Simulation summary

Calculations on O_i in a-InGaZnO4 (site whose q = 0 relaxed structure is a peroxide, cation distances 1.94 Å (Zn) and 2.19 Å (In) for one O, 2.16, 2.20 and 2.30 Å (all In) for the other) with HSE06 (relaxed in HSE06) (remark: a learned potential made the glass; not checked against measurements, and a related check on crystals missed; the RPA puts such levels lower in energy; one site in one model) yield an Ec − ε(0/-2) of 0.75 eV.